Formula; Space group; System; Theory; Remark; Result
ScLaSi; I4/mmm; (100) surface plane, 6.5 Å thick; PBE; -; work function Φ 3.19 eV
Au; I4/mmm; (001) surface, 10.1 Å film; LDA; doubtful; electronic DOS in a window of about ±0.2 eV centered on the Fermi energy 0.263 states/eV per atom